{"formula": "InP (indium(III) phosphide)", "case": "P-site vacancy, overall spin moment 1 μB when the defect charge is +2, 0 μB when it is +1", "xc": "HISS", "remark": "one charge is never the lowest (negative U); such values missed their lab check", "reorganisation energy λ for q = +1, starting at the q = +2 equilibrium geometry [eV]": 0.64}
{"formula": "monoclinic hafnia", "case": "O-site vacancy adjacent to In on the Hf site, O site with 3 Hf ligands, mean bond length 2.08 Å, net spin moment 0 μB when the charge is +1 and 1 μB when it is 0", "xc": "HISS", "remark": "one charge is never the lowest (negative U); such values missed their lab check", "reorganisation energy λ for q = +1, starting at the q = 0 equilibrium geometry [eV]": 1.52, "electron–phonon coupling strength (Huang–Rhys factor) in charge state +1, from the geometry of charge state 0": 56, "effective phonon energy ħΩ in charge state +1, along the +1/0 configuration coordinate [meV]": 24, "reorganisation energy λ for q = 0, starting at the q = +1 equilibrium geometry [eV]": 1.47, "electron–phonon coupling strength (Huang–Rhys factor) in charge state 0, from the geometry of charge state +1": 54, "effective phonon energy ħΩ in charge state 0, along the +1/0 configuration coordinate [meV]": 23}
{"formula": "C (carbon)", "sg": "Fd-3m", "case": "substitutional Ni atom, overall spin moment 2 μB when the defect charge is 0, 3 μB when it is -1", "xc": "DD-r²SCAN", "remark": "the spin is unsure; such values missed their lab check", "reorganisation energy λ for q = 0, starting at the q = -1 equilibrium geometry [eV]": 0.19, "electron–phonon coupling strength (Huang–Rhys factor) in charge state 0, from the geometry of charge state -1": 3.9, "effective phonon energy ħΩ in charge state 0, along the 0/-1 configuration coordinate [meV]": 50, "reorganisation energy λ for q = -1, starting at the q = 0 equilibrium geometry [eV]": 0.20, "electron–phonon coupling strength (Huang–Rhys factor) in charge state -1, from the geometry of charge state 0": 4.0, "effective phonon energy ħΩ in charge state -1, along the 0/-1 configuration coordinate [meV]": 51}
{"formula": "beta-silicon nitride", "sg": "P63/m", "case": "C in an interstitial position, μ_tot(q = -3) = 1 μB, μ_tot(q = -4) = 0 μB, q = -3 in a metastable atomic configuration", "xc": "HISS", "remark": "one charge is never the lowest (negative U); the same atoms are lower as another defect; an unsure charge correction; such values missed their lab check", "reorganisation energy λ for q = -3, starting at the q = -4 equilibrium geometry [eV]": 1.43, "electron–phonon coupling strength (Huang–Rhys factor) in charge state -3, from the geometry of charge state -4": 21, "effective phonon energy ħΩ in charge state -3, along the -3/-4 configuration coordinate [meV]": 63, "reorganisation energy λ for q = -4, starting at the q = -3 equilibrium geometry [eV]": 1.75, "electron–phonon coupling strength (Huang–Rhys factor) in charge state -4, from the geometry of charge state -3": 21, "effective phonon energy ħΩ in charge state -4, along the -3/-4 configuration coordinate [meV]": 79}
{"formula": "alpha-quartz SiO2", "sg": "P3221", "case": "As on O's site, net spin 1 μB at charge +2 and 0 μB at charge +1, in a metastable form at charge +1", "xc": "HISS", "remark": "it has rearranged away from the named sites; a lower state was found; such values missed their lab check", "reorganisation energy λ for q = +2, starting at the q = +1 equilibrium geometry [eV]": 1.03, "electron–phonon coupling strength (Huang–Rhys factor) in charge state +2, from the geometry of charge state +1": 22, "effective phonon energy ħΩ in charge state +2, along the +2/+1 configuration coordinate [meV]": 36, "reorganisation energy λ for q = +1, starting at the q = +2 equilibrium geometry [eV]": 1.04, "electron–phonon coupling strength (Huang–Rhys factor) in charge state +1, from the geometry of charge state +2": 23, "effective phonon energy ħΩ in charge state +1, along the +2/+1 configuration coordinate [meV]": 35}
{"formula": "InGaZnO4 (IGZO)", "sg": "P2/m", "case": "O-site vacancy adjacent to Sn on the Ga site, ordered-cation cell, O site, neighbours 1 Ga + 3 In, d_avg = 2.15 Å, M = 0 μB (q = +3), M = 1 μB (q = +2), metastable at q = +2", "xc": "DD-r²SCAN", "remark": "one charge is never the lowest (negative U); the pair isn't bound at some charges; such values missed their lab check", "reorganisation energy λ for q = +3, starting at the q = +2 equilibrium geometry [eV]": 1.59}
{"formula": "monoclinic zirconium dioxide", "sg": "P21/c", "case": "Ru on the Zr site, overall spin moment 0 μB when the defect charge is -2, 1 μB when it is -3", "xc": "HISS", "remark": "a lower electronic state was found; one charge is never the lowest (negative U); from an extrapolated curve; such values missed their lab check", "reorganisation energy λ for q = -3, starting at the q = -2 equilibrium geometry [eV]": 2.22}
{"formula": "bixbyite In2O3", "sg": "Ia-3", "case": "vacancy of O next to interstitial H, net spin 1 μB at charge +2 and 0 μB at charge +1, in a metastable form at charge +2", "xc": "r2SCAN", "remark": "one charge is never the lowest (negative U); the pair isn't bound at some charges; from an extrapolated curve; such values missed their lab check", "reorganisation energy λ for q = +2, starting at the q = +1 equilibrium geometry [eV]": 2.58, "reorganisation energy λ for q = +1, starting at the q = +2 equilibrium geometry [eV]": 1.36}
{"formula": "Si (silicon)", "case": "Li in an interstitial position adjacent to a Si vacancy, overall spin moment 2 μB when the defect charge is +1, 3 μB when it is 0", "xc": "HSE06", "remark": "the spin is unsure; such values missed their lab check", "reorganisation energy λ for q = +1, starting at the q = 0 equilibrium geometry [eV]": 0.17, "reorganisation energy λ for q = 0, starting at the q = +1 equilibrium geometry [eV]": 0.20}
{"formula": "Ge (germanium)", "case": "C-vacancy complex, overall spin moment 0 μB when the defect charge is 0, 1 μB when it is -1", "xc": "DD-r²SCAN", "remark": "the spin is unsure; may be a broken-symmetry spin state; from an extrapolated curve; such values missed their lab check", "reorganisation energy λ for q = 0, starting at the q = -1 equilibrium geometry [eV]": 0.08, "electron–phonon coupling strength (Huang–Rhys factor) in charge state 0, from the geometry of charge state -1": 8.1}
{"formula": "HfSiO4", "sg": "I41/amd", "case": "vacancy of Hf, net spin 1 μB at charge -3 and 0 μB at charge -4", "xc": "HSE06", "remark": "one charge is never the lowest (negative U); such values missed their lab check", "reorganisation energy λ for q = -3, starting at the q = -4 equilibrium geometry [eV]": 0.93, "electron–phonon coupling strength (Huang–Rhys factor) in charge state -3, from the geometry of charge state -4": 21, "effective phonon energy ħΩ in charge state -3, along the -3/-4 configuration coordinate [meV]": 35, "reorganisation energy λ for q = -4, starting at the q = -3 equilibrium geometry [eV]": 1.54, "electron–phonon coupling strength (Huang–Rhys factor) in charge state -4, from the geometry of charge state -3": 32, "effective phonon energy ħΩ in charge state -4, along the -3/-4 configuration coordinate [meV]": 43}
{"formula": "4H-silicon carbide", "case": "N in an interstitial position adjacent to H in an interstitial position, overall spin moment 1 μB when the defect charge is +1, 0 μB when it is 0", "xc": "r2SCAN", "remark": "such values missed their lab check", "reorganisation energy λ for q = +1, starting at the q = 0 equilibrium geometry [eV]": 0.41, "electron–phonon coupling strength (Huang–Rhys factor) in charge state +1, from the geometry of charge state 0": 4.8, "effective phonon energy ħΩ in charge state +1, along the +1/0 configuration coordinate [meV]": 79, "reorganisation energy λ for q = 0, starting at the q = +1 equilibrium geometry [eV]": 0.45, "electron–phonon coupling strength (Huang–Rhys factor) in charge state 0, from the geometry of charge state +1": 5.0, "effective phonon energy ħΩ in charge state 0, along the +1/0 configuration coordinate [meV]": 85}
{"formula": "β-gallium(III) oxide", "case": "Li on the Ga site, Ga site, CN = 4 (O), d_avg = 1.84 Å, M = 3 μB (q = +1), 2 μB (q = 0), metastable at q = 0", "xc": "HSE06", "remark": "the spin is unsure; such values missed their lab check", "reorganisation energy λ for q = +1, starting at the q = 0 equilibrium geometry [eV]": 1.16, "electron–phonon coupling strength (Huang–Rhys factor) in charge state +1, from the geometry of charge state 0": 27, "effective phonon energy ħΩ in charge state +1, along the +1/0 configuration coordinate [meV]": 37, "reorganisation energy λ for q = 0, starting at the q = +1 equilibrium geometry [eV]": 1.04, "electron–phonon coupling strength (Huang–Rhys factor) in charge state 0, from the geometry of charge state +1": 22, "effective phonon energy ħΩ in charge state 0, along the +1/0 configuration coordinate [meV]": 40}
{"formula": "alpha-aluminum oxide", "case": "Co in an interstitial position, overall spin moment 2 μB when the defect charge is +1, 1 μB when it is 0", "xc": "r2SCAN", "remark": "one charge is never the lowest (negative U); from an extrapolated curve; such values missed their lab check", "reorganisation energy λ for q = 0, starting at the q = +1 equilibrium geometry [eV]": 2.40, "electron–phonon coupling strength (Huang–Rhys factor) in charge state 0, from the geometry of charge state +1": 70}
{"formula": "wurtzite AlN", "sg": "P63mc", "case": "Cd on Al's site, net spin 2 μB at charge +1 and 1 μB at charge 0", "xc": "HSE06", "remark": "such values missed their lab check", "reorganisation energy λ for q = +1, starting at the q = 0 equilibrium geometry [eV]": 0.47, "electron–phonon coupling strength (Huang–Rhys factor) in charge state +1, from the geometry of charge state 0": 8.1, "effective phonon energy ħΩ in charge state +1, along the +1/0 configuration coordinate [meV]": 44, "reorganisation energy λ for q = 0, starting at the q = +1 equilibrium geometry [eV]": 0.51, "electron–phonon coupling strength (Huang–Rhys factor) in charge state 0, from the geometry of charge state +1": 8.1, "effective phonon energy ħΩ in charge state 0, along the +1/0 configuration coordinate [meV]": 49}
{"formula": "GaP (gallium(III) phosphide)", "case": "Au on the Ga site, overall spin moment 3 μB when the defect charge is +1, 2 μB when it is 0", "xc": "HISS", "remark": "the spin is unsure; such values missed their lab check", "reorganisation energy λ for q = +1, starting at the q = 0 equilibrium geometry [eV]": 0.18, "electron–phonon coupling strength (Huang–Rhys factor) in charge state +1, from the geometry of charge state 0": 11, "effective phonon energy ħΩ in charge state +1, along the +1/0 configuration coordinate [meV]": 14, "reorganisation energy λ for q = 0, starting at the q = +1 equilibrium geometry [eV]": 0.18, "electron–phonon coupling strength (Huang–Rhys factor) in charge state 0, from the geometry of charge state +1": 11, "effective phonon energy ħΩ in charge state 0, along the +1/0 configuration coordinate [meV]": 15}